Computed values

According to r²SCAN, interstitial O at the P core of the 30° Shockley partial in InP (space group F-43m) (Burgers vector 1/6⟨112⟩, line along ⟨110⟩, glide plane (111), core structure: glide set, with its core atoms paired along the line, one defect per 16.7 Å of line) has a nearest-neighbor distance of O at the dislocation core, charge state 0 of 1.57 angstrom, a Löwdin Q(O), core site, charge state 0 of -0.75 e, a lowest-energy site to core center distance (q = 0) of 0.7 angstrom and an excess Voronoi cell volume in the defect-free core at its preferred segregation site (charge state 0) of 0.4 %. At the r²SCAN level, O on As's site at the B core of the 90° Shockley partial in BAs (space group F-43m) (Burgers vector 1/6⟨112⟩, line along ⟨110⟩, glide plane (111), core structure: glide set, with the double-period reconstruction, one defect per 13.5 Å of line) shows a nearest-neighbor distance of O at the dislocation core, charge state +1 of 1.41 angstrom, a Löwdin Q(O), core site, charge state +1 of -0.42 e, a lowest-energy site to core center distance (q = +1) of 1.2 angstrom and an excess Voronoi cell volume in the defect-free core at its preferred segregation site (charge state +1) of 5.0 %.